First-principles data

At the PBEsol level, CuCo2Al3 (I4/mmm, No. 139) shows a C33 of 231.6 GPa, a C44 of 133.0 GPa, a VRH Poisson's ratio of 0.282, a longitudinal acoustic velocity (polycrystalline average) of 6.834 km/s, an aggregate shear-wave velocity VS of 3.766 km/s and a Debye temperature ΘD from the average sound velocity of 549.5 K.
At the HSE06 level, MgLa2CoC (P4/mmm) shows a C33 of 250.2 GPa, a C44 of 38.85 GPa, a VRH Poisson's ratio of 0.295, a longitudinal acoustic velocity (polycrystalline average) of 4.746 km/s, an aggregate shear-wave velocity VS of 2.559 km/s and a Debye temperature ΘD from the average sound velocity of 304.9 K.
According to r²SCAN, SbNi2GaO6 (R3, No. 146) has a C33 of 303.8 GPa, a C44 of 94.15 GPa, a maximum spin magnetic moment on a single atom of 1.644 μ_B, a VRH Poisson's ratio of 0.301, a longitudinal acoustic velocity (polycrystalline average) of 7.085 km/s and an aggregate shear-wave velocity VS of 3.778 km/s.
According to PBEsol, Cs2CuAuC4 (P4/mmm, No. 123) has a C33 of 325.9 GPa, a C44 of 0.73 GPa and a VRH Poisson's ratio of 0.304.
At the PBEsol level, MgNiN (P4/mmm, No. 123) shows a C33 of 609.1 GPa, a C44 of 48.60 GPa, a VRH Poisson's ratio of 0.275, a longitudinal acoustic velocity (polycrystalline average) of 7.126 km/s, an aggregate shear-wave velocity VS of 3.970 km/s and a Debye temperature ΘD from the average sound velocity of 585.3 K.
At the PBEsol level, Ca4SbSe2Cl (I4/mmm, No. 139) shows a C33 of 86.17 GPa, a C44 of 21.29 GPa, a VRH Poisson's ratio of 0.235, a longitudinal acoustic velocity (polycrystalline average) of 4.677 km/s, an aggregate shear-wave velocity VS of 2.754 km/s and a Debye temperature ΘD from the average sound velocity of 303.8 K.
According to HSE06, Rb2NaBi (P63/mmc, No. 194) (on the lattice of K2NaBi) has a C33 of 35.86 GPa, a C44 of 7.53 GPa, a VRH Poisson's ratio of 0.278, a longitudinal acoustic velocity (polycrystalline average) of 2.709 km/s, an aggregate shear-wave velocity VS of 1.504 km/s and a Debye temperature ΘD from the average sound velocity of 146.0 K.
At the HSE06 level, Ca4PS2Cl (I4/mmm, No. 139) shows a C33 of 89.73 GPa, a C44 of 29.98 GPa, a VRH Poisson's ratio of 0.216, a longitudinal acoustic velocity (polycrystalline average) of 6.262 km/s, an aggregate shear-wave velocity VS of 3.770 km/s and a Debye temperature ΘD from the average sound velocity of 430.5 K.
At the PBEsol level, ZnSc2CSn (P4/mmm, No. 123) shows a C33 of 190.3 GPa, a C44 of 80.50 GPa, a VRH Poisson's ratio of 0.217, a longitudinal acoustic velocity (polycrystalline average) of 6.080 km/s, an aggregate shear-wave velocity VS of 3.655 km/s and a Debye temperature ΘD from the average sound velocity of 470.5 K.
At the PBEsol level, SrLiP (P63/mmc) shows a C33 of 73.45 GPa, a C44 of 40.71 GPa, a VRH Poisson's ratio of 0.178, a longitudinal acoustic velocity (polycrystalline average) of 5.580 km/s, an aggregate shear-wave velocity VS of 3.492 km/s and a Debye temperature ΘD from the average sound velocity of 411.3 K.
At the r²SCAN level, Ba2SrTlO (P4/mmm, No. 123) shows a C33 of 65.87 GPa, a C44 of 25.32 GPa, a VRH Poisson's ratio of 0.254, a longitudinal acoustic velocity (polycrystalline average) of 3.230 km/s, an aggregate shear-wave velocity VS of 1.854 km/s and a Debye temperature ΘD from the average sound velocity of 194.1 K.
According to PBEsol, MgTiCl6 (R-3, No. 148) has a C33 of 64.60 GPa, a C44 of 25.09 GPa, a VRH Poisson's ratio of 0.181, a longitudinal acoustic velocity (polycrystalline average) of 4.455 km/s, an aggregate shear-wave velocity VS of 2.781 km/s and a Debye temperature ΘD from the average sound velocity of 325.2 K.
According to PBEsol, Rb2NaSbO4 (I-4) has a C33 of 27.04 GPa, a C44 of 8.52 GPa, a VRH Poisson's ratio of 0.375, a longitudinal acoustic velocity (polycrystalline average) of 3.245 km/s, an aggregate shear-wave velocity VS of 1.450 km/s and a Debye temperature ΘD from the average sound velocity of 180.4 K.
According to PBEsol, MgTi3Ru4 (R-3m) (on the lattice of MgTi3Fe4) has a C33 of 492.9 GPa, a C44 of 138.2 GPa, a VRH Poisson's ratio of 0.328, a longitudinal acoustic velocity (polycrystalline average) of 7.387 km/s, an aggregate shear-wave velocity VS of 3.734 km/s and a Debye temperature ΘD from the average sound velocity of 536.3 K.
According to PBEsol, Ba2AsBr (R-3m, No. 166) has a C33 of 35.83 GPa, a C44 of 18.59 GPa, a VRH Poisson's ratio of 0.263, a longitudinal acoustic velocity (polycrystalline average) of 3.199 km/s, an aggregate shear-wave velocity VS of 1.815 km/s and a Debye temperature ΘD from the average sound velocity of 180.0 K.
At the PBEsol+D3 level, Rb3Cl2Br (P-3m1, No. 164) shows a C33 of 20.34 GPa, a C44 of 11.79 GPa, a VRH Poisson's ratio of 0.289, a longitudinal acoustic velocity (polycrystalline average) of 2.835 km/s, an aggregate shear-wave velocity VS of 1.544 km/s and a Debye temperature ΘD from the average sound velocity of 154.1 K.